{"compound": "clean Cu(111) surface", "system": "surface Cu atom (bonded to H and 9 Cu; level with the adsorbate-free surface's top heavy atom; one of 6 alike) beside the adsorbed product of the step SiH3* → SiH2* + H* (earlier: SiH4 dissociates at its bond to H), surface concentration Γ = 1.14 nm⁻²", "method": "PBEsol ΔSCF on r2SCAN+rVV10 geometries", "remark": "its lab check passed, but had no case like this; the product may have lower forms", "E_B(Cu 2p3/2) (E_F = 0, calibrated to one experimental line) [eV]": 932.68, "Cu 2p3/2 core-level shift with respect to the substrate line [eV]": -0.13}